Simulation summary

| crystal | symmetry | system | method | remark | me* [m₀] | experiment |
|---|---|---|---|---|---|---|
| AsGaInP | P-4m2 | - | DFT-LDA | - | 0.03 | - |
| AlLaTe3 | P3m1 | - | PBE+D3(BJ) | - | 0.17 | - |
| Al2CdS4 | I-4 | at p = 4 GPa | r²SCAN | - | 0.33 | - |
| HfO6PbSr2 | Amm2 | with the lattice vectors of Sr2HfTiO6 | GGA-PBE | - | 0.29 | - |
| CdZn3Te4 | P3m1 | +2.4% biaxial strain in the (0001) plane | r²SCAN | - | 0.14 | - |
| Br4CdHg | - | freestanding sheet | GGA-PBE | - | 0.48 | - |
| alpha-LiGaO2 | R-3m | +1.2% uniaxial strain along [11-20] | GGA-PBEsol | - | 0.40 | - |
| Ge2N4Sn | Imma | +2% (001) biaxial strain, out-of-plane dimension fixed | r2SCAN+rVV10 | - | 0.14 | - |
| HfO6Sn2Ti | Amm2 | +2.4% uniaxial deformation along [001] | LAK | doubtful | 1.35 | - |
| AlInO3 | R3c | +0.75% uniaxial deformation along [1-100] | GGA-PBEsol | - | 0.28 | - |
| paraelectric ISSb | Pnma | -1.2% uniaxial deformation along [010] | DFT-LDA | - | 0.29 | - |
| Ge2Y2Te5 | P-3m1 | -1.5% uniaxial strain along [1-100] | GLLB-SC | - | 0.45 | - |
| AlBGa2N4 | R3m | - | DFT-LDA | - | 0.40 | - |
| Al3As2Sb | P3m1 | - | GGA-PBEsol | - | 0.33 | - |
| GaAl3N4 | P3m1 | - | revPBE+D3(BJ) | - | 0.28 | - |
| CaCdO8S2 | Amm2 | -1.2% uniaxial deformation along [100] | GGA-PBEsol | - | 0.51 | - |
| O4SiTi | P2 | +3.6% (001) biaxial strain, out-of-plane dimension fixed | GGA-PBE | doubtful | 6.96 | - |
| C7Si6Sn | R3m | -1.5% uniaxial deformation along [11-20] | GGA-PBE | - | 0.43 | - |
| GaTe | - | freestanding sheet, +0.75% in-plane biaxial strain | r²SCAN | - | 0.28 | - |
| LiOTeY | P3m1 | - | LAK | - | 0.84 | - |
| LiO2Sc | I41/amd | - | DFT-LDA | - | 0.68 | - |
| C7Si6Ti | R3m | -1.5% isotropic strain within the (0001) plane | GFN1-xTB (tight binding) | doubtful: the gap is so narrow that the bands may be inverted | 1.75 | - |
| cubic perovskite O3PbSn | - | at p = 6 GPa | DFT-LDA | - | 0.22 | - |
| Li2NbO6Ta | R-3 | -1.2% uniaxial deformation along [0001] | GGA-PBEsol | - | 0.61 | - |
| 10H-SiC | P3m1 | - | GGA-PBE | - | 0.49 | SiC (phase not stated): electron mass = 0.6 m_e |
| Al2BN4Sc | P3m1 | - | revTPSS | - | 0.80 | - |
| O6Pb2ScTa | Amm2 | - | GGA-PBEsol | doubtful | 0.87 | - |
| AsGa2P | Pm | -1.2% isotropic strain within the (010) plane | DFT-LDA | - | 0.35 | - |
| RuTeTi | F-43m | +3% isotropic strain within the (111) plane | GGA-PBE | - | 0.69 | - |
| CdNa2O4Si | C2221 | - | LAK | - | 0.44 | - |
| AlGa2In3P6 | P31m | -1% isotropic strain within the (0001) plane | GGA-PBEsol | - | 0.12 | - |
| Br6K2Pt | Fm-3m | at p = 2 GPa | GGA-PBE | - | 0.39 | - |